Calculated properties

clean β2(2×4)-reconstructed GaAs(001), reaction 2 As (top layer) → As2(g) + a dimer vacancy (desorption of a group V dimer) at the two atoms of one dimer (bare As and bare As), at a top dimer, A_cell = 2.55 nm²
functional: r²SCAN+rVV10
remark: for the first to leave a perfect terrace
zero-point correction to the reaction energy (to the separated products): -0.04 eV

(2×1)-reconstructed Si(100) surface with each dimer atom capped by a single H, etch step F2(g) → F (on a further Si and a further Si) + F (on the site's neighbour Si), with the surface's Si-Si parted (the first reaction of F2 near the Si-Si back bond of (*Si)2(*SiH)SiH; biaxially strained by +2%), computational cell spanning 1.23 nm² in the surface plane
functional: r²SCAN+rVV10
zero-point correction to the reaction energy (from the separated reactants to the product): 0.04 eV

W(110) + 0.9 Cl nm⁻² (terrace), etch step *WCl3 + *Cl → WCl4(g) (the W is an adatom, and takes Cl from the terrace), simulation cell with a 1.13 nm² cross-section parallel to the surface
functional: r²SCAN+rVV10
remark: the open-shell product is less sure
zero-point correction to the reaction energy (to the separated products): -0.05 eV

Nb(110) + 0.8 F nm⁻² (terrace), etch step *NbF + *F → NbF2(g) (the Nb is an adatom, and takes F from the terrace), simulation cell with a 1.23 nm² cross-section parallel to the surface
functional: r²SCAN+rVV10
remark: the open-shell product is less sure
zero-point correction to the reaction energy (to the separated products): -0.06 eV

H-passivated GaN(0001), except at the reaction site, reaction In(CH3)3(g) + NH2* → NH(In(CH3)2)* + CH4(g) (exchange with a surface group; the two bonds swap partners) at a surface Ga atom, fractional H surface coverage 0.75, Ga-H at a neighbouring site, slab supercell with 1.05 nm² surface area per side
functional: r²SCAN+rVV10
remark: the surface rearranged as it relaxed
zero-point correction to the reaction energy (from the separated reactants to the separated products): -0.05 eV

Si(001)-(2×1):H surface, apart from the reacting sites, reaction Cl* + H* → HCl(g) (recombinative desorption) at neighbouring atoms of two dimers in one row (Si-Cl and Sn-H), cell cross-section 2.36 nm² parallel to the surface
functional: r²SCAN+rVV10
zero-point correction to the reaction energy (to the separated products): -0.05 eV

Mo(110) + 8.0 F nm⁻² (terrace), etch step *MoF3 + *F → MoF4(g) (the Mo is an adatom, and takes F from the terrace), simulation cell with a 1.12 nm² cross-section parallel to the surface
functional: r²SCAN+rVV10
remark: the open-shell product is less sure
zero-point correction to the reaction energy (to the separated products): -0.05 eV

hydroxylated α-Al₂O₃(0001) with 15.3 bridging OH/nm², reaction OH* + aniline → NHPh* + H2O (surface group's replacement), cell cross-section 1.37 nm² parallel to the surface
functional: r²SCAN+rVV10
remark: the product isn't quite the equation's
zero-point correction to the reaction energy (from the separated reactants to the separated products): -0.14 eV

non-crystalline AlN, reaction Al-N + HF → Al-F + H-N of one molecule with one Al-N bond, at one representative 1.99 Å Al–N bond, attacked Al coordinated by 4 N, leaving N by 4 Al at 102°, 103° and 126° to that bond
functional: r²SCAN+rVV10
remark: a learned potential made the glass; other bonds change too; the molecule falls apart with no barrier
zero-point correction to the reaction energy (from the free gas and the empty glass): 0.15 eV

Si(001)-(2×1):H surface with SB steps of the nonrebonded type, bare only at the reaction site, reaction CH3* + H* → CH4(g) (recombinative desorption) at two neighbouring atoms of a step's edge (Si-CH3 and Ge-H), cell cross-section 4.73 nm² parallel to the surface
functional: r²SCAN+rVV10
remark: a state with two lone dangling bonds may have a lower, spin-polarized form; its electronic state is in doubt
zero-point correction to the reaction energy (to the separated products): 0.01 eV

fluorinated monoclinic ZrO2(-111), with 18.0 F per nm², ligand transfer F* + Si(CH3)4 → CH3* + SiF(CH3)3, which hands CH3 to a top Zr atom (originally bonded to 5 F and 3 O), 1.33 nm² cell
functional: r²SCAN+rVV10
remark: other bonds change too; the product has a lower form; the starting site has a lower form; the surface is metastable, as it has a lower form
zero-point correction to the reaction energy (from the separated reactants to the separated products): 0.00 eV

pseudomorphic Si₀.₂₅Ge₀.₇₅(001)-2×1 on the Si lattice (−3.0% strain), with co-adsorbed H on sites surrounding the reaction site, reaction Cl* + H* → HCl(g) (recombinative desorption) at the two atoms of one dimer (Si-Cl and Si-H), cell cross-section 2.36 nm² parallel to the surface
functional: r²SCAN+rVV10
remark: one random arrangement of the alloy
zero-point correction to the reaction energy (to the separated products): -0.08 eV